First-principles data

Calculations on F on O's site in CdZnO2 in Pna21 (site 4a at 0.06 0.61 0.36, in the growth that favours it most) with r2SCAN with HSE06 band edges (remark: further charges may be stable; Its formation energy is below zero at every Fermi level, so either the crystal takes up this defect in bulk, or a competing phase that would limit it isn't listed) yield a ΔE_f(q = 0) with the Fermi energy at the VBM of -0.13 eV.
Calculations on nitrogen incorporated on the oxygen sublattice in Ba2O6TaY in Fm-3m (growth conditions most conducive to defect formation) with r2SCAN with HSE06 band edges (remark: further charges may be stable; The perfect crystal gains by a distortion that a defect or a carrier set off in another calculation, so it is probably unstable at 0 K, and these numbers are for the undistorted form) yield a ΔE_f(q = +3) with the Fermi energy at the VBM of -2.15 eV, a ΔE_f(q = +2) with the Fermi energy at the VBM of -1.36 eV and a ΔE_f(q = +1) with the Fermi energy at the VBM of 0.34 eV.
With r2SCAN with HSE06 band edges, we obtain for a nitrogen-on-oxygen antisite defect in Hf2N2O in P1 (1a (0.22, 0.74, 0.21), allowed μ_i giving the lowest defect ΔH_f) (remark: further charges may be stable) a ΔE_f(q = -1) with the Fermi energy at the VBM of 1.96 eV.
With r2SCAN with HSE06 band edges, we obtain for Ti on Hf's site in HfTi3O8 in P-1 (in the growth that favours it most) a ΔE_f(q = 0) with the Fermi energy at the VBM of 0.00 eV.
Calculations on Ga vacancy in SrGa2O4 in P21/c (site 4e at 0.35 0.14 0.57, in the growth that favours it most) with r2SCAN with HSE06 band edges (remark: further charges may be stable) yield a ΔE_f(q = +2) with the Fermi energy at the VBM of 2.01 eV, a ΔE_f(q = +1) with the Fermi energy at the VBM of 3.06 eV, a ΔE_f(q = 0) with the Fermi energy at the VBM of 4.66 eV, a ΔE_f(q = -1) with the Fermi energy at the VBM of 6.46 eV, a ΔE_f(q = -2) with the Fermi energy at the VBM of 9.40 eV and a ΔE_f(q = -3) with the Fermi energy at the VBM of 12.06 eV.
With r2SCAN with HSE06 band edges, we obtain for nitrogen incorporated on the oxygen sublattice in Al4Ba6O15Sc2 in P2/c (2e site at (0, 0.72, 0.25), most favorable growth conditions for the defect) a ΔE_f(q = +1) with the Fermi energy at the VBM of 0.30 eV.
Calculations on barium incorporated on the rubidium sublattice in RTP (O5PRbTi) (4a (0.12, 0.78, 0.25), allowed μ_i giving the lowest defect ΔH_f) with r2SCAN with HSE06 band edges (remark: further charges may be stable) yield a ΔE_f(q = 0) with the Fermi energy at the VBM of 0.00 eV.
With r2SCAN with HSE06 band edges, we obtain for V on Mg's site in MgCN2 in R-3m (in the growth that favours it most) a ΔE_f(q = +3) with the Fermi energy at the VBM of 0.60 eV, a ΔE_f(q = +2) with the Fermi energy at the VBM of -0.08 eV and a ΔE_f(q = +1) with the Fermi energy at the VBM of 0.32 eV.